Calculated properties

## TlOs$_{2}$O$_{4}$(PO$_{4}$) (C2)
r²SCAN results
energy above competing phases: 3 meV/atom

## CoF$_{3}$ (C2/c)
DFT (HSE06) results
band gap of the HSE06 run from which G0W0 starts: 4.09 eV